Compound, Space group, System, measured, Method, Result
CoZnSb2, P-3m1, -, -, DFT (r2SCAN), calculated density 8.00 g cm⁻³; E_hull (compound itself excluded from the hull) 75 meV per atom; cohesive energy (E_coh) 2.86 eV/atom; density of states at the Fermi energy 0.36 per eV per atom
Ir3Si, I4/mcm, -, density = 18.52 g/cm³ (SeTl type), DFT (r2SCAN), calculated density 18.32 g cm⁻³; E_hull (compound itself excluded from the hull) 28 meV per atom; cohesive energy (E_coh) 6.88 eV/atom; density of states at the Fermi energy 0.58 per eV per atom
ErTaSi, P4/nmm, -, -, DFT (PBEsol), calculated density 10.58 g cm⁻³; E_hull (compound itself excluded from the hull) 3 meV per atom; density of states at the Fermi energy 0.69 per eV per atom
ZrWAl6, C2/m, -, -, DFT (r2SCAN), calculated density 5.68 g cm⁻³; E_hull (compound itself excluded from the hull) 27 meV per atom; cohesive energy (E_coh) 4.74 eV/atom; density of states at the Fermi energy 0.18 per eV per atom
BiGa7Ti8F48, P-1, -, -, r2SCAN+U, calculated density 4.03 g cm⁻³; E_hull (compound itself excluded from the hull) 15 meV per atom
HgZn2Te3, Imm2, -, -, r2SCAN+rVV10, calculated density 6.57 g cm⁻³; E_hull (compound itself excluded from the hull) 5 meV per atom; cohesive energy (E_coh) 2.34 eV/atom
HgAs2, I4122, -, -, r2SCAN+D4, calculated density 7.61 g cm⁻³; E_hull (compound itself excluded from the hull) 32 meV per atom; density of states at the Fermi energy 0.11 per eV per atom
SrAg9Ga2, I41/amd, -, -, DFT (r2SCAN), calculated density 8.62 g cm⁻³; E_hull (compound itself excluded from the hull) 44 meV per atom; cohesive energy (E_coh) 2.88 eV/atom; density of states at the Fermi energy 0.33 per eV per atom
Dy3Co6Sn5, Immm, -, -, r2SCAN+rVV10, calculated density 9.33 g cm⁻³; E_hull (compound itself excluded from the hull) 53 meV per atom; density of states at the Fermi energy 0.61 per eV per atom
Zn16Hf7ZrO32, C2/m, -, -, r2SCANh, calculated density 6.77 g cm⁻³; E_hull (compound itself excluded from the hull) 68 meV per atom
BaAg4As2, P42/mnm, -, -, DFT (r2SCAN), calculated density 7.91 g cm⁻³; E_hull (compound itself excluded from the hull) 24 meV per atom; cohesive energy (E_coh) 3.15 eV/atom; density of states at the Fermi energy 0.18 per eV per atom
La3Ag3As4, I-43d, -, -, DFT (r2SCAN), calculated density 7.29 g cm⁻³; E_hull (compound itself excluded from the hull) 211 meV per atom; cohesive energy (E_coh) 4.10 eV/atom
BaSrRuO4, I4mm, -, -, DFT (r2SCAN), calculated density 6.37 g cm⁻³; E_hull (compound itself excluded from the hull) 19 meV per atom; cohesive energy (E_coh) 5.38 eV/atom; density of states at the Fermi energy 0.25 per eV per atom
NbPtMoS7, C2/m, ISPIN = 1, -, r2SCAN+D4, calculated density 5.13 g cm⁻³; density of states at the Fermi energy 0.203 per eV per atom
Ti2NbTl, Cmcm, -, -, DFT (r2SCAN), calculated density 8.93 g cm⁻³; E_hull (compound itself excluded from the hull) 9 meV per atom; cohesive energy (E_coh) 4.52 eV/atom; density of states at the Fermi energy 0.98 per eV per atom
MgZn2-type YRe2, -, -, -, DFT (r2SCAN), calculated density 13.75 g cm⁻³; E_hull (compound itself excluded from the hull) -174 meV per atom; cohesive energy (E_coh) 6.63 eV/atom; density of states at the Fermi energy 0.71 per eV per atom
SrZrSi2O7, P21/c, -, -, DFT (r2SCAN), calculated density 3.91 g cm⁻³; E_hull (compound itself excluded from the hull) 9 meV per atom; cohesive energy (E_coh) 6.68 eV/atom
Ca2OsAl3, P63/mmc, -, -, DFT (r2SCAN), calculated density 4.92 g cm⁻³; E_hull (compound itself excluded from the hull) 13 meV per atom; cohesive energy (E_coh) 4.25 eV/atom; density of states at the Fermi energy 0.47 per eV per atom
Na2HfCl6, R-3, -, -, r2SCAN+rVV10, calculated density 3.19 g cm⁻³; E_hull (compound itself excluded from the hull) 8 meV per atom; cohesive energy (E_coh) 4.06 eV/atom
VZn2Al, P4/mmm, ISPIN = 1, -, DFT (r2SCAN), calculated density 6.31 g cm⁻³; cohesive energy (E_coh) 3.00 eV/atom; density of states at the Fermi energy 0.283 per eV per atom
Sc2O3, R-3, ISPIN = 1, "Sc2O3 (Ia-3): density = 3.86 g/cm³ (calculated theoretical (pore-free) density), cohesive energy = 7.07 eV per atom (heats of formation)", r2SCAN+rVV10, calculated density 3.86 g cm⁻³; cohesive energy (E_coh) 7.28 eV/atom
Y7NiNb8O32, P1, -, -, r2SCANh, calculated density 5.53 g cm⁻³; E_hull (compound itself excluded from the hull) 47 meV per atom
ScTiSb, I4/mmm, -, -, r2SCAN+rVV10, calculated density 5.70 g cm⁻³; cohesive energy (E_coh) 4.80 eV/atom; density of states at the Fermi energy 0.554 per eV per atom
MgZnSn2As2P2, C2, -, -, DFT (r2SCAN), calculated density 4.46 g cm⁻³; E_hull (compound itself excluded from the hull) 15 meV per atom; cohesive energy (E_coh) 3.09 eV/atom